Simulation summary

pristine RuAl(110), Cl atom (bonded to Mo, and to Ru of the surface) of intact adsorbed MoO2Cl2, adsorbed at an areal density of 1.00/nm² / RPBE ΔSCF on r2SCAN+rVV10 geometries (remark: not checked against measurements; partly dissociated, with a bond stretched by over 18%; at best metastable, as a reacted form is lower) / Cl 2p3/2 binding energy shift relative to Cl bonded to Mo in gas-phase MoO₂Cl₂ (work function of the adsorbate-free surface added) -2.90 eV
Ru(EtCp)2 adsorbed on amorphous HfO2 with 6.7 OH per nm², non-dissociative adsorption, θ = 0.84 nm⁻² / rev-vdW-DF2//r2SCAN+rVV10 (remark: not checked against measurements; one small patch, and a learned potential made the glass) / E_ads (negative for stable adsorption) -1.16 eV
germanium (space group Fd-3m) substitutionally doped with boron to 8.1×10²⁰ atoms/cm³ (1.85 atomic percent), neutral dopants arranged periodically, fixed undoped r2SCAN cell, without spin-orbit interaction, Ec evaluated at L / TASK on r2SCAN geometries (remark: not checked against measurements) / change in VBM energy due to doping, with the host atom cores as reference 0.065 eV / retained spectral weight at the valence band maximum (VBM) 99 % / B character of the VBM 1.3 % / conduction-band shift ΔEc relative to the undoped crystal, aligned at the host cores 0.020 eV / retained spectral weight at the conduction band minimum (CBM) 98 % / B-projected weight of the conduction-band edge 1.8 %
Si₃N₄ on polar Al₀.₂₅Ga₀.₇₅N surfaces, N atom (bonded to 3 Si at 1.71 to 1.80 Å; 0.0 Å from the defect's centre; 3.2 Å into the amorphous Si3N4 from the interface at the metal face (0001) of Al0.25Ga0.75N) at an N dangling bond (backed by two Si) (charge -1; 3.2 Å into the amorphous Si3N4 from the interface at the metal face (0001) of Al0.25Ga0.75N) in a stack / hybrid DFT (HSE06) (remark: one small model of the interface; the defect has rebonded away from its first site) / ground-state intrinsic atomic orbital (IAO) charge on the nitrogen atom -1.14 e
amorphous In-Ga-Zn-O (In:Ga:Zn = 3:1:2), O atom (neighbours Zn at 1.85 Å (which has 4 O), In at 2.05 Å (4 O), In at 2.14 Å (6 O); 3.28 Å from the defect) at an O vacancy holding one H (charge +1; as H on metal; the missing O was bonded to 2 In and 1 Ga; nearest metals In at 2.0 Å, In at 2.4 Å, Ga at 2.4 Å, Ga at 3.2 Å and Zn at 3.5 Å) / HSE06 ΔSCF on r2SCAN geometries (remark: not checked against measurements; a learned potential made the glass; without the cell's charged background, about 0.2 eV higher per unit of positive charge) / O 1s XPS binding energy shift vs. the mean over O atoms in the defect-free film -0.47 eV
a-SiO₂ with 4.1 Si-CH₃ groups/nm², etch step (*O)3Si(CH3) + H2O(g) → (*O)2Si(CH3)(OH) + *OH (H2O breaking the Si-O back bond), Si site with initial Si-O bond lengths of 1.62, 1.64 and 1.67 Å and Si-C of 1.85 Å, cleavage of the 1.62 Å bond, 1.45 nm² surface cell / HSE06-D3(BJ)//r2SCAN+rVV10 with a ωB97M-V cluster correction (remark: not checked against measurements; one patch of a glass that a learned potential made; one site of one small amorphous model) / adsorption energy of the pre-reaction complex (negative if exothermic) -0.34 eV
N_O in low-density a-InGaZnO₄ (5.53 g/cm³), at an O site originally bonded to Ga at 1.88 Å, Zn at 1.99 Å, Ga at 2.02 Å, In at 2.31 Å, Fermi level at the conduction band minimum, against ½N2 and ½O2 / DD-PBE0 (remark: a learned potential made the glass; not checked against measurements, and a related check on crystals missed; one site in one model) / charged-state formation energy (q = +1) 5.54 eV / charged-state formation energy (q = -1) 3.07 eV
Si, interstitial Cd atom, charge +1, spin 1/2, about Td symmetry, nucleus: Si with 4 Si at 2.34 to 2.47 Å and 1 Cd at 2.54 Å, 2.54 Å from the atom with the most spin, mean of 4 alike / r2SCAN on HSE06 geometries (remark: this charge is never the stable one; probably depends on the cell's size) / spin density integrated over the atom's Voronoi cell 0.024 electrons